First-principles data

Compound; Space group; Case; Method; Remark; ΔE_sub [eV]
Sr5Ir3O12; P-62m; Ru substituting for Ir, 1 in 6; PBEsol; doubtful: the cells may be in different spin or electronic states, so their differences needn't come from the stated change; -0.7
SnSi4; Imm2; Pb substituting for Sn, 1 in 10; PET-MAD-S 1.6 (machine-learned potential); -; 0.7
HfTi2Te6; -; substitutional Bi on the Ti site in a sheet, 1 in 8; HSE06; -; 2.4
monoclinic Ti3Nb3Ge4; C2; substitutional Sn on the Ge site (site 2 of 3), 1 in 12; HSE06; -; 1.6
Ta2Nb4CN5; Pmm2; Hf substituting for Ta (next to 6 N), 1 in 8; r²SCAN+SOC; doubtful: it includes the strain energy of another functional's geometry; -0.2
hexagonal Ba4SrInGa5; P-6m2; substitutional Al on the Ga site (3-fold site), 1 in 20; PBEsol; -; 0.4
rhombohedral ordered Si0.5Ge0.5; R3; substitutional Al on the Ge site (next to 2 Ge and 2 Si), 1 in 16; r²SCAN; -; 0.1
Ca2IrRh3; R-3m; Mn substituting for Ir, 1 in 4; r²SCAN; -; -0.2
trigonal Ta2NbV2N5; P3m1; substitutional Mo on the vanadium site (site 1 of 2), 1 in 8; PBEsol; -; 1.2
orthorhombic Ca4PdN2; Cmcm; substitutional Sr on the Ca site (4-fold site), 1 in 16; HSE06; -; 0.2
tetragonal Cd2HgZnTe4; P-42m; substitutional In on the Zn site, 1 in 4; SG4; -; 0.9
Cr3Si-type V3Pt; -; substitutional Ga on the Pt site, 1 in 8; BEEF-vdW; doubtful: it includes the strain energy of another functional's geometry; 0.5